First-principles data

SrLaZn2Si2 (P-3m1); LDA; DOS near EF (about ±0.2 eV): 0.433 states/eV per atom
GaAs5 (Cc), at 6 GPa; rev-vdW-DF2; DOS near EF (about ±0.4 eV): 0.317 states/eV per atom
MgZrPt4Ga2 (Amm2), +3% biaxial strain parallel to (001); PET-OMAD-S (machine-learned potential); E_strain: 16.56 meV atom⁻¹; average in-plane stress (tensile positive): 5.607 GPa
MnNiTe2O8 (P-3m1); HSE12s (remark: doubtful: the run may have ended in a false, metastable or unconverged electronic or spin state); me*: 1.11 m₀